Calculated properties

| Compound | Symmetry | Functional | Remark | Result |
|---|---|---|---|---|
| ordered Sr3Sn0.5Ge0.5O | Fm-3m | r2SCAN | - | highest zone-centre vibration of the computed cell 344.7 cm⁻¹ |
| CuIrWMo | F222 | MACE-MPA-0 (machine-learned potential) | - | highest zone-centre vibration of the computed cell 225.9 cm⁻¹; energy of mixing from W2IrCu and Mo2IrCu in the I4/mmm structure 2.449 meV/atom |
| CrCaOSe | Pmn2_1 | SevenNet-l3i5 (machine-learned potential) | doubtful: it relaxed to a cell whose proportions differ from the given one's by over 8% | highest zone-centre vibration of the computed cell 419.9 cm⁻¹ |
| ordered Zr0.5Ti0.5SiO4 | I-4m2 | PBEsol | - | highest zone-centre vibration of the computed cell 1047 cm⁻¹; energy of mixing from ZrSiO4 and TiSiO4 in the I41/amd structure 21.81 meV/atom |
| Rh2O3(II)-type Al2O3 | - | PBEsol | - | highest zone-centre vibration of the computed cell 786.0 cm⁻¹ |
| Cd5HgS6 | P1 | PET-OMat-S+D3(BJ) (machine-learned potential) | - | highest zone-centre vibration of the computed cell 316.2 cm⁻¹; energy of mixing from HgS and CdS in the P3221 structure 5.341 meV/atom |
| NaAlSnTe2Se2 | C2 | r2SCAN | - | highest zone-centre vibration of the computed cell 374.3 cm⁻¹; energy of mixing from NaAlSnSe4 and NaAlSnTe4 in the I-4 structure -0.953 meV/atom |
| Zn2Cd4Se2TeS3 | P1 | HSE06 | - | highest zone-centre vibration of the computed cell 300.3 cm⁻¹; energy of mixing from Cd2ZnSeTe2 and Cd2ZnSeS2 in the Cmc21 structure 11.62 meV/atom |
| TlRb5C2O6F2 | Pm | SevenNet-0 (machine-learned potential) | - | highest zone-centre vibration of the computed cell 1410 cm⁻¹ |
| ordered Zn0.5Cd0.25Hg0.25Se | I-42m | rev-vdW-DF2 | - | highest zone-centre vibration of the computed cell 199.3 cm⁻¹ |
| ordered Sn0.5Ge0.5C | Cmmm | r²SCAN+D3(BJ) | - | highest zone-centre vibration of the computed cell 787.8 cm⁻¹; energy of mixing from GeC and SnC in the P42/mnm structure 40.58 meV/atom |
| AlSn2GeC3N | Pm | PET-OMat-S (machine-learned potential) | - | highest zone-centre vibration of the computed cell 695.0 cm⁻¹; energy of mixing from AlSn3C3N and AlGe3C3N in the Pm structure 2.338 meV/atom |
| ordered MgAl1.5Ga0.5O4 | Cm | r2SCAN | - | highest zone-centre vibration of the computed cell 792.3 cm⁻¹; energy of mixing from MgAl2O4 and MgGa2O4 in the Cmcm structure 5.323 meV/atom |
| Ca2SeF2 | P-3m1 | PBEsol | - | highest zone-centre vibration of the computed cell 311.7 cm⁻¹ |
| HgIn2Te3Se | Cm | HSE06 | - | highest zone-centre vibration of the computed cell 193.4 cm⁻¹; energy of mixing from HgIn2Se4 and HgIn2Te4 in the P-42m structure 6.269 meV/atom |
| Al3NiWNb | R3m | PET-OMat-S (machine-learned potential) | - | highest zone-centre vibration of the computed cell 545.2 cm⁻¹; energy of mixing from W2NiAl3 and Nb2NiAl3 in the R-3m structure -10.25 meV/atom |
| ordered KAl0.5Ga0.5Se2 | I-4 | PET-OMAD-S (machine-learned potential) | - | highest zone-centre vibration of the computed cell 362.3 cm⁻¹; energy of mixing from KGaSe2 and KAlSe2 in the I-42d structure 0.445 meV/atom |
| PbSeS | Ima2 | PET-MAD-S 1.6 (machine-learned potential) | - | highest zone-centre vibration of the computed cell 353.8 cm⁻¹ |
| ZnCu2GeTeSe3 | P1 | r2SCAN | - | highest zone-centre vibration of the computed cell 246.9 cm⁻¹; energy of mixing from Cu2ZnGeTe4 and Cu2ZnGeSe4 in the I-4 structure 12.95 meV/atom |
| BAl2N3 | Imm2 | PBEsol | - | highest zone-centre vibration of the computed cell 877.5 cm⁻¹ |
| RuSr4N4 | C2/c | SevenNet-0 (machine-learned potential) | - | highest zone-centre vibration of the computed cell 574.6 cm⁻¹ |
| Mg3SOSe | Cc | r2SCAN | - | highest zone-centre vibration of the computed cell 521.0 cm⁻¹; energy of mixing from Mg3S2Se and Mg3O2Se in the Cc structure 47.56 meV/atom |
| PdRh2LaB | P4/mmm | MACE-MPA-0 (machine-learned potential) | - | highest zone-centre vibration of the computed cell 488.9 cm⁻¹ |
| ZrSnO4 | I41/a | PBEsol | - | highest zone-centre vibration of the computed cell 701.4 cm⁻¹ |